Computed values

ωB97M-V/SMD//B3LYP-D4 with no outer waters run on aqueous-phase [Bi(SO4)(OH)(H2O)5], distorted pentagonal bipyramidal, singlet, ligand bound by 1 sulfuryl O; ligand, in any protonation state: sulfate finished: Wiberg bond order from Bi to the ligand's sulfuryl O = 0.34, Wiberg bond order of the Bi–hydroxide bond = 0.68, minimum Bi–water Wiberg bond order = 0.11, max Wiberg BO for Bi–aqua bonds = 0.27